Calculated properties

- Ga2PtHf2 in C2/m, (0 0 1) slab, 8.6 Å film: DFT-PBEsol DOS near E_F (about ±0.2 eV) 0.652 states/eV per atom